r2SCAN+rVV10 predicts that CuC2S2O6F6 (P-1, triclinic) has an average Bader charge of Cu of 1.38 e, an average Bader charge of C of 1.91 e, an average Bader charge of S of 3.44 e, an average Bader charge of O of -1.35 e and an average Bader charge of F of -0.66 e.